Computed values

## rhombohedral indium fluoride (01-12) contacted by cubic SrHg(110)
r²SCAN+rVV10 with HSE06 band edges results
remark: this method failed a lab check: a barrier's change between two metals on one substrate
n-SBH: 0.05 eV
p-SBH: 6.39 eV

## ScZn12/zinc oxide (10-10) stack
r²SCAN with HSE06 band edges results
remark: this method failed its lab check
n-SBH: -0.40 eV
p-SBH: 2.90 eV